First-principles data

Formula; Space group; System; Functional; Surface energy σ [J/m2]
(1 0 0) NbTaP₂ surface; Imm2, #44; 9.9 Å film; PBEsol; 3.0